First-principles data

[learned potential, on a structure that it relaxed and DFT didn't] Zr10Ga3Sb3 [P-62m], (10-10) surface: adsorption energy of CO by a learned potential, on a structure that it relaxed and DFT didn't = -2.15 eV
[learned potential, on a structure that it relaxed and DFT didn't] TiCrC2 [R-3m], (10-14) surface: adsorption energy of CO by a learned potential, on a structure that it relaxed and DFT didn't = -0.95 eV
[learned potential, on a structure that it relaxed and DFT didn't] (10-10)-oriented hexagonal IrNbZn surface [P-62m, hexagonal]: adsorption energy of CO by a learned potential, on a structure that it relaxed and DFT didn't = -2.17 eV
[learned potential, on a structure that it relaxed and DFT didn't] (211)-oriented tetragonal As2Ni4Zr surface [P42/mnm, tetragonal], slab: large: adsorption energy of CO by a learned potential, on a structure that it relaxed and DFT didn't = -1.637 eV
[learned potential, on a structure that it relaxed and DFT didn't] (0001)-oriented AlCTa2 MAX phase surface [P63/mmc, hexagonal]: adsorption energy of CO by a learned potential, on a structure that it relaxed and DFT didn't = -2.23 eV
[learned potential, on a structure that it relaxed and DFT didn't] (110)-oriented cubic ordered Hf0.5Zr0.5Ru surface [Fm-3m, cubic]: adsorption energy of CO by a learned potential, on a structure that it relaxed and DFT didn't = -2.05 eV
[learned potential, on a structure that it relaxed and DFT didn't] (112)-oriented orthorhombic Cd3In3Zr2 surface [Pmmm, orthorhombic]: adsorption energy of CO by a learned potential, on a structure that it relaxed and DFT didn't = -1.36 eV
[learned potential, on a structure that it relaxed and DFT didn't] (10-2)-oriented monoclinic InSb3Se6 surface [P21/m, monoclinic], slab: large: adsorption energy of CO by a learned potential, on a structure that it relaxed and DFT didn't = -0.16 eV
[learned potential, on a structure that it relaxed and DFT didn't] Sc2HfN3 [P-3m1], (10-12) surface: adsorption energy of CO by a learned potential, on a structure that it relaxed and DFT didn't = -0.52 eV
[learned potential, on a structure that it relaxed and DFT didn't] (0001)-oriented trigonal GaNTiV surface [P-3m1, trigonal]: adsorption energy of CO by a learned potential, on a structure that it relaxed and DFT didn't = -2.61 eV
[learned potential, on a structure that it relaxed and DFT didn't] (011)-oriented orthorhombic NiPdSi2 surface [Pmc21, orthorhombic]: adsorption energy of CO by a learned potential, on a structure that it relaxed and DFT didn't = -1.41 eV
[learned potential, on a structure that it relaxed and DFT didn't] Ca2Pt2Al [C2/c], (20-1) surface: adsorption energy of CO by a learned potential, on a structure that it relaxed and DFT didn't = -1.37 eV
[learned potential, on a structure that it relaxed and DFT didn't] (10-14)-oriented rhombohedral C2HfNb surface [R-3m, rhombohedral]: adsorption energy of CO by a learned potential, on a structure that it relaxed and DFT didn't = -0.66 eV
[learned potential, on a structure that it relaxed and DFT didn't] (20-1)-oriented monoclinic BiSb3Se6 surface [P21/m, monoclinic], slab: large: adsorption energy of CO by a learned potential, on a structure that it relaxed and DFT didn't = -0.19 eV
[learned potential, on a structure that it relaxed and DFT didn't] (110)-oriented orthorhombic GeOsTi surface [Ima2, orthorhombic]: adsorption energy of CO by a learned potential, on a structure that it relaxed and DFT didn't = -2.49 eV
[learned potential, on a structure that it relaxed and DFT didn't] (0001)-oriented hexagonal As2BTi6 surface [P-62m, hexagonal]: adsorption energy of CO by a learned potential, on a structure that it relaxed and DFT didn't = -3.56 eV
[learned potential, on a structure that it relaxed and DFT didn't] (111)-oriented orthorhombic B2Ir2Nd surface [Fddd, orthorhombic]: adsorption energy of CO by a learned potential, on a structure that it relaxed and DFT didn't = -1.60 eV